Task: estimate the HSE06 hybrid DFT result for an added P atom (bonded to 3 O at 1.60 to 1.64 Å; 5.1 Å into the amorphous GeO2 from the interface) at a Ge dangling bond (backed by three O) with P in place of the Ge (charge 0; 5.1 Å into the amorphous GeO2 from the interface) in a stack of nitrided GeO2 on (001) germanium (remark: one small model of the interface).
Answer: ground-state IAO charge of P 1.29 e